Simulation summary

We ran DFT-r2SCAN on orthorhombic NaTaTeO6 [Imma] and found that its volume is 15.0 Å³ per atom.

When PbYBiZrO6 [R3] is calculated with r2SCAN+rVV10, the net moment is 0.00 μB per atom.

We ran DFT-PBEsol on tetragonal scandium aluminum nitride (Sc4AlN4) [I4/mmm] and found that its energy of formation is -1.81 eV per atom.

When monoclinic NaGeNbO5 [P21/c] is calculated with DFT-HSE06, the computed band gap is 4.87 eV.

We ran r2SCAN+U on orthorhombic calcium vanadium oxide (CaV2O6) [Cmme] and found that its volume is 15.4 Å³ per atom.

When orthorhombic rubidium tantalum nitride (RbTaN2) [Pna21] is calculated with DFT-r2SCAN, the net moment is 0.00 μB per atom.

When In3PS3 [C2221] (wavelength: 355, thickness: 2000, diameter: 50, bias: 3, gap: HSE06, bands: semilocal) is calculated with a photodiode's simulation (drift-diffusion, with HSE06's gap and AMSET on r2SCAN's bands), the photodiode bandwidth is 6.41 GHz, the quantum efficiency at 355 nm is 100 %, the bandwidth-efficiency product is 6.41 GHz and the saturation current density is 306.0 A/cm².

When tetragonal thallium cadmium niobium oxide (Tl4CdNb2O8) [P-4] is calculated with DFT-HSE06, the volume is 24.9 Å³ per atom.

We ran DFT-r2SCAN on orthorhombic Y-Cu-Sn compound Y12Cu5Sn [Immm] and found that its energy of formation is -0.25 eV per atom.

When hexagonal iridium tantalum oxide (IrTa3O9) [P6322] (gap: HSE06, wavelength: 589, thickness: 500) is calculated with r2SCAN with independent particles and HSE06's gap, at 589 nm, the refractive index at 589 nm, if that lies below the direct gap is 2.49 and the birefringence at 589 nm, if that lies below the direct gap is 0.124.

We ran DFT-HSE06 on tetragonal ZnIn2SiAs4 [I-42m] and found that its computed least direct gap is 1.11 eV and its computed band gap with spin-orbit coupling is 0.99 eV.

We ran DFT-r2SCAN on tetragonal Ac-Mg-Al compound AcMgAl3 [I-4m2] and found that its bulk modulus is 62 GPa.

We ran DFT (LDA) on monoclinic Ti-Ag-Au compound TiAgAu3 [Cm] and found that its density is 15.49 g/cm³, its energy above competing phases is 33 meV/atom and its states at Fermi level is 0.46 per eV per atom.

We ran DFT-r2SCAN on the (110) facet of tetragonal Mn-Fe-Co-Al compound MnFe2CoAl4 [P4/mmm] and found that its work function is 4.65 eV.

We ran DFT-r2SCAN on the (001) facet of tetragonal WSi2 [I4/mmm] and found that its surface energy is 2.68 J/m².

We ran r2SCAN+rVV10 on tetragonal Hf-Ir-Bi compound Hf5IrBi2 [I4/mcm] and found that its density is 14.53 g/cm³, its energy above competing phases is 41 meV/atom, its cohesive energy is 6.22 eV/atom and its states at Fermi level is 0.92 per eV per atom.